Task: estimate the GLLB-SC result for Pb2CdI6 [P-31m] (remark: doubtful).
Answer: average electron effective mass 0.61 m_0